DFT results

| Compound | Space group | Method | Momentum relaxation time of holes [fs] | Hole mobility from full matrix elements, along the best axis [cm²/(V s)] | Holes' density-of-states mass on HSE06's bands [mₑ] | Size of the Seebeck coefficient with 10¹⁸ holes per cm³, by that model [μV/K] | Weighted hole mobility, the mobility times the density-of-states mass to the power 3/2 [cm²/(V s)] | Acoustic phonons' share of the holes' resistance [%] |
|---|---|---|---|---|---|---|---|---|
| CsCl-type TlI | Pm-3m | PBEsol, with HSE06's band energies | 9 | 39 | 0.75 | 450 | 25 | 0.0 |